tetragonal LaYPt₄Ga₄ (space group P4mm), +2% biaxial strain in the (001) plane
functional: PBE
remark: doubtful: it includes the strain energy of another functional's geometry
energy relative to the unstrained cell: -2.353 meV/atom

rhombohedral HgZnSSe (space group R3m)
functional: PET-OMAD-S (machine-learned potential)
elastic constant C44: 17.92 GPa

trigonal CdHgTe₂ (space group P3m1), +2.4% uniaxial strain along [1-100], other dimensions held
functional: PET-OMAD-S (machine-learned potential)
energy relative to the unstrained cell: 3.470 meV/atom
uniaxial stress, positive in tension: 1.334 GPa

Ba2SnTiO6 (space group P4/mmm)
functional: HSE06
theoretical smallest direct gap: 3.424 eV

Ge2C3 (space group R-3m)
functional: rev-vdW-DF2
theoretical band gap: 0.00 eV

ReO3-type AlF₃, -3% biaxial strain in the (001) plane, other dimensions held
functional: r²SCAN
mean electron effective mass: 0.58 electron masses

trigonal Na₂PdC₂ (space group P3̄m1)
functional: PET-OMAD-S (machine-learned potential)
volume: 18.0 Å³ per atom

cubic NdS (space group Fm3̄m), +1.2% uniaxial strain along [001]
functional: PBE
density: 5.993 g/cm³
mean distance to the nearest neighbour: 2.889 Å
shortest distance from Nd to its first shell of neighbours: 2.889 Å
longest distance from Nd to its first shell of neighbours: 2.926 Å
mean transverse strain: -0.083 %
measured: unstrained NdS (cubic, Fm-3m): density = 6.24 g/cm³